Simulation summary

Q: What does HSE06 hybrid DFT give for Ni2V2O7 (space group P21/c)?
A: The computed smallest direct band-gap energy E_g,dir is 3.84 eV.

Q: What does r2SCAN meta-GGA give for CsPdP2O7 (space group C2)?
A: The cell volume per atom is 18 Å³ per atom.

Task: estimate the r2SCAN meta-GGA result for tantalum zinc germanide (Ta4ZnGe) (space group P4/mcc).
Answer: average Bader charge of Ta 0.61 e, average Bader charge of Zn -1.13 e and average Bader charge of Ge -1.32 e

Task: estimate the r2SCAN meta-GGA result for titanium niobium carbide (TiNb5C4) (space group C2/m).
Answer: Im ε_inter at ħω = 3 eV 18 and Im ε_inter at ħω = 5 eV 10